Simulation summary

At the DFT-PBEsol level, Co₄CuAg₅Al₄ (P1̄) (remark: doubtful: the cell and its end members may not have kept one structure) shows a mixing enthalpy with respect to C2/m Co₂Ag₃Al₂ and C2/m Co₂Cu₃Al₂ of 31.64 meV atom⁻¹. According to DFT-r2SCAN, Co4Cu3Ag3Al4 (P-1) (remark: doubtful: the cell and its end members may not have kept one structure) has a mixing enthalpy with respect to C2/m Co₂Ag₃Al₂ and C2/m Co₂Cu₃Al₂ of 46.32 meV atom⁻¹.